DFT results

With r2SCAN, we obtain for the N_O defect in a-In-Ga-Zn-O with a cation ratio of In:Ga:Zn = 3:1:1 (at an O site with original In–O bond lengths of 2.12, 2.24, 2.34 and 2.37 Å) (remark: a learned potential made the glass; not checked against measurements, and a related check on crystals missed; the RPA puts such levels lower in energy; one site in one model; includes a lasting rearrangement of the glass) a (+/-) charge transition level below the CBM of 0.27 eV.

Calculations on MoCl5 adsorbed on a full inhibitor layer of ethanol (bound by EtOH + OH* → C2H5O* + H2O; 3.4 per nm²), less one molecule per cell, on a-MoO3 with 4.1 OH/nm² (Mo native oxide model) (A = 1.46 nm² per cell) with transition-state theory on r2SCAN+rVV10 (remark: not checked against measurements; one patch of a glass that a learned potential made; with estimated vibrations) yield an Arrhenius activation energy E_a,des for desorption of the intact molecule, T = 400 °C of 1.54 eV, a log10 A (s⁻¹), molecular desorption, 400 °C of 18.4, a log10 of the rate constant for non-dissociative desorption in s⁻¹ at 250 °C of 3.6, a log10 of the rate constant for non-dissociative desorption in s⁻¹ at 400 °C of 6.9 and a log10 of the rate constant for non-dissociative desorption in s⁻¹ at 550 °C of 9.0.

Calculations on gaseous Ni(CO)(CNMe) (name: carbonyl(methyl isocyanide)nickel) with ωB97X-D3(BJ) yield a Hirshfeld charge of the nickel atom of -0.11 e, a Hirshfeld charge of the carbonyl ligand of -0.07 e and a Hirshfeld charge on the methyl isocyanide ligand of 0.18 e.

With r2SCAN+rVV10, we obtain for a shorted capacitor of wurtzite Al0.67Sc0.33N (0001) between Si-ended NiSi2(111) electrodes (8 cation planes thick, ordered alloy with zigzag chains of the rarer cation, fluorite-type NiSi2 strained to fit the film, abrupt single-domain model, at the interface that the polarization points toward) (remark: not checked against measurements) an areal number density of film Al to electrode Si contacts of 7.2 per nm², a minimum d(Al–Si) across the interface (film Al, electrode Si) of 2.62 Å, an average Al(film)–Si(electrode) bond length of 2.65 Å, an areal number density of film Sc to electrode Si contacts of 8.4 per nm², a minimum d(Sc–Si) across the interface (film Sc, electrode Si) of 2.73 Å and an average Sc(film)–Si(electrode) bond length of 3.03 Å.

With r2SCAN+rVV10, we obtain for a t-Hf0.5Zr0.5O2 (101) slab in vacuum (P42/nmc, 5 cation layers) (indexed using lattice parameters 3.6, 3.6 and 5.2 Å, alternating planes of hafnium and zirconium, uptake of 3 HCl per 45 Å² cell on each face) (remark: not checked against measurements; it may have no barrier to the lower form; only metastable) a mid-film cation–anion polar displacement (in-plane magnitude) of 0.037 Å and an out-of-plane cation–anion polar displacement magnitude δ_⊥ at the film center of 0.004 Å.

With rev-vdW-DF2, we obtain for CH3CHC(O)CHCCHCHC* dissociation into CH3CHC(O)CHC* and CHCHC* on Ru(0001) a length of the breaking C-C bond at the TS of 2.00 Å, a magnitude of the imaginary vibrational wavenumber at the saddle point, slab kept rigid of 410 cm⁻¹, a net Bader charge on the adsorbate in the activated complex of -1.55 e and a ZPE correction to E_a,fwd of -0.06 eV.

With r2SCAN+rVV10, we obtain for EtCOOH adsorbed on amorphous Si3N4 with 4.3 NH2 and 4.3 NH per nm² (molecular adsorption, coverage 0.86 nm⁻²) (remark: one small patch, and a learned potential made the glass; the surface is metastable, as it has a lower form) a net QTAIM charge of the adsorbate of -0.11 e and an adsorption-induced vacuum level shift of 0.41 eV.

Calculations on Mg substituting for one Si atom at a depth of 1.4 Å in Si-terminated NiSi2(111) with BEEF-vdW on rescaled rev-vdW-DF2 geometries (remark: the same calculation in rev-vdW-DF2 missed its lab check on pure metals) yield a substitutional formation energy E_form (Mg supplied by solid magnesium, Si removed to solid silicon) of 0.29 eV and a seg. energy (ref. like site at depth 4.6 Å, negative favors this site) of 0.61 eV.

Calculations on pseudomorphic Co on Ti(0001) with PBEsol (remark: the same calculation in r2SCAN+rVV10 missed its lab check on wetting; the slab's magnetism may be an artefact) yield a ΔE per atom for adding monolayer 1 from unstrained bulk metal (< 0 for wetting) of 0.12 eV, an energy per atom to add ML 2, referenced to strain-free bulk metal of 0.80 eV, an energy per atom to add ML 3, referenced to strain-free bulk metal of 0.47 eV, a first-monolayer wetting energy per unit area relative to the bulk metal (negative = wetting) of 0.27 J m⁻², an E_b per atom at 1 ML vs. free atoms (positive = bound) of 5.70 eV and an E_buried − E_overlayer per film atom, for the first monolayer under the top substrate layer of -0.29 eV.

With LAK on r2SCAN geometries, we obtain for an In atom (bonded to 5 O; 2.84 Å from the defect) at interstitial H (charge -1; as a hydroxyl; nearest metals Zn at 2.4 Å, Zn at 2.5 Å, In at 2.7 Å, In at 2.8 Å and Ga at 3.2 Å) in a-InGaZnO4 cooled at a rate of 270 × 10¹² K/s (remark: such values missed their lab check, which had only other elements; a learned potential made the glass; metals trap two of the electrons, and in HSE06 such forms are almost never as stable as charge +1) a C_Q(¹¹⁵In) of -156 MHz.

With ωB97X-D3(BJ), we obtain for the gas-phase ligand exchange Nb(CH3)3Cl2 + Si2H6 → NbH(CH3)2Cl2 + CH3SiH2SiH3 a length of the new niobium–hydrogen bond in the first reaction product of 1.72 Å, a Nb-H Mayer BO (bond formed, product 1) of 0.97, a Hirshfeld charge q(Nb) in the first product of 0.74 e, a distance between the newly bonded Si and C atoms in the second product of 1.88 Å, a Mayer bond order of the new Si-C bond in the second product of 1.11 and a Hirshfeld atomic charge of silicon at the reaction centre in the second product of 0.23 e.

With RPBE, we obtain for the Al vacancy on Al-terminated CsCl-type ScAl(100) (ideal cut, lowest-energy termination) (remark: not checked against measurements) an effective formation energy (stoichiometric bulk reference, 300 °C) of 0.34 eV.